Computed values

With rev-vdW-DF2, we obtain for AlH(acac)* on Al–Sc-terminated Al3Sc(111) (acac: acetylacetonate) a minimum Al-Al bond length between adsorbate and surface of 2.63 Å, a shortest adsorbate-to-substrate Al–Sc bond distance of 2.76 Å, a shortest adsorbate-to-substrate H–Sc bond distance of 2.11 Å, a d_max(C-C) within the adsorbate of 1.49 Å, a length of the Al–O bond in the adsorbed state of 1.83 Å and a length of the C–O bond in the adsorbed state of 1.30 Å.
With rev-vdW-DF2, we obtain for atomic Al adsorbed on Al-terminated θ-CuAl2(001) precovered with 8.2 N per nm² (in-plane cell area 1.46 nm²) (remark: the surface itself rearranges; the layer rearranges into a higher form than its reference, and a lower one may exist; an adsorbed atom has sunk below the surface; the search may have missed a lower arrangement of the layer; may include a further rebuilding of the surface) a minimum Al-Al bond length between adsorbate and surface of 2.49 Å and a shortest adsorbate-to-substrate Al–Cu bond distance of 2.64 Å.
With rev-vdW-DF2, we obtain for AlH3Br adsorbed on the Al-terminated Al3Ta(110) surface a minimum Al-Al bond length between adsorbate and surface of 2.69 Å, a shortest adsorbate-to-substrate Al–Ta bond distance of 2.72 Å, a shortest adsorbate-to-substrate Br–Al bond distance of 2.65 Å, a shortest adsorbate-to-substrate H–Al bond distance of 1.73 Å, a length of the Al–Br bond in the adsorbed state of 2.50 Å and a d_max(Al-H) within the adsorbate of 1.88 Å.